Simulation summary

1. clean rutile SnO<sub>2</sub> (110) surface, ordered monolayer of the phosphonic acid C11H23O3P (R-PO(OH)2 → RPO3H* + H*, R = undec-10-enyl, H* on a surface anion), Γ = 4.66 molecules nm⁻², 2/cell: BEEF-vdW on rev-vdW-DF2 geometries (remark: not checked against measurements; sensitive to the slab's thickness; not every molecule is bonded to the surface; protons moved, so the layer isn't quite the equation's product) average reaction energy per adsorbate (uncoated surface and gas as reference, negative = favourable) -2.58 eV
2. Si(111), with one OH on each top Si atom, ordered monolayer of the aminosilane C12H29NSi (O-H* + R-SiMe2(NMe2) → O-SiMe2R* + HNMe2, R = octyl), 2.61 molecules per nm², 1 per cell: optB88-vdW on rev-vdW-DF2 geometries (remark: not checked against measurements) average reaction energy per adsorbate (uncoated surface and gas as reference, negative = favourable) -1.62 eV
3. clean NiAl(110), ordered monolayer of the thiol C4H10S (R-SH → RS* + ½ H2, R = butyl), Γ = 3.46 molecules nm⁻², 2/cell: r2SCAN+rVV10 on rev-vdW-DF2 geometries (remark: not checked against measurements) average reaction energy per adsorbate (uncoated surface and gas as reference, negative = favourable) -1.49 eV, work function Φ of the uncoated substrate 4.86 eV
4. Al(111) (clean surface), ordered monolayer of the phosphonic acid C10H6F17O3P (R-PO(OH)2 → RPO3* + H2, R = 1H,1H,2H,2H-perfluorodecyl), Γ = 2.42 molecules nm⁻², 1/cell: BEEF-vdW on rev-vdW-DF2 geometries (remark: not checked against measurements; a thicker slab binds a little more weakly) average reaction energy per adsorbate (uncoated surface and gas as reference, negative = favourable) -3.91 eV
5. Cu(110) (clean surface), ordered monolayer of the amine C4H11N (R-NH2 → RNH2*, R = butyl), Γ = 4.46 molecules nm⁻², 2/cell: BEEF-vdW on rev-vdW-DF2 geometries (remark: not checked against measurements; a thicker slab binds a little more weakly) average reaction energy per adsorbate (uncoated surface and gas as reference, negative = favourable) -0.70 eV
6. bare Co(0001), ordered monolayer of the thiol C11H25NS (R-SH → RS* + ½ H2, R = 11-aminoundecyl), 5.44 molecules per nm², 2 per cell: rev-vdW-DF2 (remark: not checked against measurements) average reaction energy per adsorbate (uncoated surface and gas as reference, negative = favourable) -2.65 eV, area-normalized reaction energy with respect to the uncoated substrate and the vapor (negative values favorable) -14.4 eV/nm², work function Φ of the uncoated substrate 5.23 eV
7. bare Ir(111), ordered monolayer of the amine C10H6F17N (R-NH2 → RNH2*, R = 1H,1H,2H,2H-perfluorodecyl), 2.62 molecules per nm², 1 per cell: BEEF-vdW on rev-vdW-DF2 geometries (remark: not checked against measurements; a thicker slab probably binds a little more strongly) average reaction energy per adsorbate (uncoated surface and gas as reference, negative = favourable) -1.68 eV
8. clean GaN(10-10), ordered monolayer of the phosphonic acid C11H23O3P (R-PO(OH)2 → RPO3H* + H*, R = undec-10-enyl, H* on a surface anion), Γ = 2.43 molecules nm⁻², 2/cell: BEEF-vdW on rev-vdW-DF2 geometries (remark: not checked against measurements; protons moved, so the layer isn't quite the equation's product) average reaction energy per adsorbate (uncoated surface and gas as reference, negative = favourable) -5.33 eV
9. clean (101) facet of anatase-phase TiO<sub>2</sub>, ordered monolayer of the phosphonic acid C11H23O3P (R-PO(OH)2 → RPO3H* + H*, R = undec-10-enyl, H* on a surface anion), Γ = 3.45 molecules nm⁻², 2/cell: rev-vdW-DF2 (remark: not checked against measurements) average reaction energy per adsorbate (uncoated surface and gas as reference, negative = favourable) -2.91 eV, area-normalized reaction energy with respect to the uncoated substrate and the vapor (negative values favorable) -10.0 eV/nm²
10. bare tetragonal SrTiO3(001), TiO2-ended, ordered monolayer of the thiol C4H10S (R-SH → RS* + H*, R = butyl, H* on a surface anion), 3.3 molecules per nm², 1 per cell: BEEF-vdW on rev-vdW-DF2 geometries (remark: not checked against measurements) average reaction energy per adsorbate (uncoated surface and gas as reference, negative = favourable) -1.03 eV
11. Au(111) (clean surface), ordered monolayer of the phosphonic acid C7H9O3P (R-PO(OH)2 → RPO3H* + ½ H2, R = benzyl), Γ = 3.92 molecules nm⁻², 2/cell: optB88-vdW on rev-vdW-DF2 geometries (remark: not checked against measurements; without the herringbone reconstruction) average reaction energy per adsorbate (uncoated surface and gas as reference, negative = favourable) -0.99 eV
12. clean rutile GeO<sub>2</sub> (110) surface, ordered monolayer of the carboxylic acid C13H26O2 (R-COOH → RCOO* + H*, R = dodecyl, H* on a surface anion), Γ = 4.2 molecules nm⁻², 3/cell: r2SCAN+rVV10 on rev-vdW-DF2 geometries (remark: not checked against measurements; sensitive to the slab's thickness; protons moved, so the layer isn't quite the equation's product) average reaction energy per adsorbate (uncoated surface and gas as reference, negative = favourable) -2.97 eV
13. Ag(111) (clean surface), ordered monolayer of the sulfonic acid C6H6O3S (R-SO3H → RSO3* + ½ H2, R = phenyl), Γ = 3.97 molecules nm⁻², 2/cell: rev-vdW-DF2 (remark: not checked against measurements) average reaction energy per adsorbate (uncoated surface and gas as reference, negative = favourable) -1.11 eV, area-normalized reaction energy with respect to the uncoated substrate and the vapor (negative values favorable) -4.4 eV/nm², work function Φ of the uncoated substrate 4.80 eV
14. W(110) (clean surface), ordered monolayer of the thiol C18H38S (R-SH → RS* + ½ H2, R = octadecyl), Γ = 3.54 molecules nm⁻², 1/cell: optB88-vdW on rev-vdW-DF2 geometries (remark: not checked against measurements) average reaction energy per adsorbate (uncoated surface and gas as reference, negative = favourable) -4.36 eV
15. bare RuAl(110), ordered monolayer of the phosphonic acid C11H23O3P (R-PO(OH)2 → RPO3H* + ½ H2, R = undec-10-enyl), 3.19 molecules per nm², 2 per cell: rev-vdW-DF2 (remark: not checked against measurements; r2SCAN+rVV10's magnetism here may be an artefact) average reaction energy per adsorbate (uncoated surface and gas as reference, negative = favourable) -2.79 eV, area-normalized reaction energy with respect to the uncoated substrate and the vapor (negative values favorable) -8.9 eV/nm², work function Φ of the uncoated substrate 4.97 eV
16. bare CoSi2(111), ending in a Si-Co-Si trilayer, ordered monolayer of the thiol C8H18S (R-SH → RS* + ½ H2, R = octyl), Γ = 3.28 molecules nm⁻², 2/cell: rev-vdW-DF2 (remark: not checked against measurements) average reaction energy per adsorbate (uncoated surface and gas as reference, negative = favourable) -2.04 eV, area-normalized reaction energy with respect to the uncoated substrate and the vapor (negative values favorable) -6.7 eV/nm², work function Φ of the uncoated substrate 5.32 eV
17. clean MgO(100), ordered monolayer of the sulfonic acid C8H18O3S (R-SO3H → RSO3* + H*, R = octyl, H* on a surface anion), Γ = 3.79 molecules nm⁻², 1/cell: BEEF-vdW on rev-vdW-DF2 geometries (remark: not checked against measurements) average reaction energy per adsorbate (uncoated surface and gas as reference, negative = favourable) -1.85 eV
18. Rh(111) (clean surface), ordered monolayer of the phosphonic acid C12H24F3O3P (R-PO(OH)2 → RPO3H* + ½ H2, R = 12,12,12-trifluorododecyl), Γ = 4.6 molecules nm⁻², 2/cell: BEEF-vdW on rev-vdW-DF2 geometries (remark: not checked against measurements) average reaction energy per adsorbate (uncoated surface and gas as reference, negative = favourable) -1.75 eV, work function Φ of the uncoated substrate 5.36 eV
19. 4H-SiC(0001):OH, with a 1:1 ratio of OH to top-layer Si atoms, ordered monolayer of the silanetriol C12H25F3O3Si (O-H* + R-Si(OH)3 → O-Si(OH)2R* + H2O, R = 12,12,12-trifluorododecyl), Γ = 3.49 molecules nm⁻², 2/cell: rev-vdW-DF2 (remark: not checked against measurements; on the hexagonally stacked one of this polytype's two terraces; the silanes aren't cross-linked) average reaction energy per adsorbate (uncoated surface and gas as reference, negative = favourable) -1.41 eV, area-normalized reaction energy with respect to the uncoated substrate and the vapor (negative values favorable) -4.9 eV/nm²
20. α-quartz SiO2(10-10) with 7.6 vicinal silanols per nm², ordered monolayer of the silanetriol C6H8O3Si (O-H* + R-Si(OH)3 → O-Si(OH)2R* + H2O, R = phenyl), 3.82 molecules per nm², 2 per cell: r2SCAN+rVV10 on rev-vdW-DF2 geometries (remark: not checked against measurements; the silanes aren't cross-linked) average reaction energy per adsorbate (uncoated surface and gas as reference, negative = favourable) -0.78 eV
21. clean TiN(100), ordered monolayer of the alkyne C20H38 (R-C≡CH → RCC* + ½ H2, R = octadecyl), Γ = 3.74 molecules nm⁻², 1/cell: r2SCAN+rVV10 on rev-vdW-DF2 geometries (remark: not checked against measurements) average reaction energy per adsorbate (uncoated surface and gas as reference, negative = favourable) -1.99 eV, work function Φ of the uncoated substrate 2.80 eV
22. Pt(111) (clean surface), ordered monolayer of the carboxylic acid C5H10O2 (R-COOH → RCOO* + ½ H2, R = butyl), Γ = 3.75 molecules nm⁻², 1/cell: rev-vdW-DF2 (remark: not checked against measurements) average reaction energy per adsorbate (uncoated surface and gas as reference, negative = favourable) -0.57 eV, area-normalized reaction energy with respect to the uncoated substrate and the vapor (negative values favorable) -2.1 eV/nm², work function Φ of the uncoated substrate 5.99 eV
23. Ge(111) with a full monolayer of atomic H in atop positions, ordered monolayer of the alkyne C10H18 (Ge-H* + R-C≡CH → Ge-CH=CHR*, R = octyl), Γ = 4.81 molecules nm⁻², 2/cell: r2SCAN+rVV10 on rev-vdW-DF2 geometries (remark: not checked against measurements) average reaction energy per adsorbate (uncoated surface and gas as reference, negative = favourable) -2.68 eV
24. clean AlN(10-10), ordered monolayer of the carboxylic acid C12H24O2 (R-COOH → RCOO* + H*, R = undecyl, H* on a surface anion), Γ = 4.32 molecules nm⁻², 2/cell: optB88-vdW on rev-vdW-DF2 geometries (remark: not checked against measurements) average reaction energy per adsorbate (uncoated surface and gas as reference, negative = favourable) -5.27 eV
25. bare wurtzite ZnO(10-10), ordered monolayer of the alcohol C4H10O (R-OH → RO* + H*, R = butyl, H* on a surface anion), 4.47 molecules per nm², 3 per cell: r2SCAN+rVV10 on rev-vdW-DF2 geometries (remark: not checked against measurements; protons moved, so the layer isn't quite the equation's product) average reaction energy per adsorbate (uncoated surface and gas as reference, negative = favourable) -1.73 eV
26. bare hexagonal La2O3(0001), ordered monolayer of the thiol C12H26S (R-SH → RS* + H*, R = dodecyl, H* on a surface anion), 3.74 molecules per nm², 2 per cell: BEEF-vdW on rev-vdW-DF2 geometries (remark: not checked against measurements; includes a rearrangement of the surface) average reaction energy per adsorbate (uncoated surface and gas as reference, negative = favourable) -1.86 eV
27. bare Ti(0001), ordered monolayer of the amine C10H6F17N (R-NH2 → RNH2*, R = 1H,1H,2H,2H-perfluorodecyl), 3.37 molecules per nm², 1 per cell: r2SCAN+rVV10 on rev-vdW-DF2 geometries (remark: not checked against measurements; r2SCAN+rVV10's magnetism here may be an artefact; without spin, though the layer may be magnetic) average reaction energy per adsorbate (uncoated surface and gas as reference, negative = favourable) -2.10 eV
28. bare Ta(110), ordered monolayer of the alcohol C8H18O (R-OH → RO* + ½ H2, R = octyl), 4.35 molecules per nm², 1 per cell: BEEF-vdW on rev-vdW-DF2 geometries (remark: not checked against measurements) average reaction energy per adsorbate (uncoated surface and gas as reference, negative = favourable) -2.45 eV, work function Φ of the uncoated substrate 5.01 eV
29. HfO<sub>2</sub>(001) (monoclinic), hydroxylated, 7.6 bridging OH·nm⁻², ordered monolayer of the aminosilane C8H21NSi (O-H* + R-SiMe2(NMe2) → O-SiMe2R* + HNMe2, R = butyl), Γ = 2.53 molecules nm⁻², 2/cell: optB88-vdW on rev-vdW-DF2 geometries (remark: not checked against measurements) average reaction energy per adsorbate (uncoated surface and gas as reference, negative = favourable) -1.22 eV
30. bare θ-TaN(0001), ending in Ta, ordered monolayer of the phosphonic acid C4H11O3P (R-PO(OH)2 → RPO3H* + ½ H2, R = butyl), Γ = 3.36 molecules nm⁻², 1/cell: rev-vdW-DF2 (remark: not checked against measurements; the uncoated surface has a lower, rebuilt form; a packing that reacted further is lower, so the layer may not last) average reaction energy per adsorbate (uncoated surface and gas as reference, negative = favourable) -3.23 eV, area-normalized reaction energy with respect to the uncoated substrate and the vapor (negative values favorable) -10.9 eV/nm²
31. Pd(111) (clean surface), ordered monolayer of the phosphonic acid C10H6F17O3P (R-PO(OH)2 → RPO3H* + ½ H2, R = 1H,1H,2H,2H-perfluorodecyl), Γ = 3.05 molecules nm⁻², 1/cell: BEEF-vdW on rev-vdW-DF2 geometries (remark: not checked against measurements; r2SCAN+rVV10's magnetism here may be an artefact) average reaction energy per adsorbate (uncoated surface and gas as reference, negative = favourable) -1.24 eV, work function Φ of the uncoated substrate 5.48 eV
32. bare WC(0001), ending in W, ordered monolayer of the phosphonic acid C18H39O3P (R-PO(OH)2 → RPO3H* + ½ H2, R = octadecyl), 3.42 molecules per nm², 1 per cell: r2SCAN+rVV10 on rev-vdW-DF2 geometries (remark: not checked against measurements) average reaction energy per adsorbate (uncoated surface and gas as reference, negative = favourable) -4.06 eV, work function Φ of the uncoated substrate 5.15 eV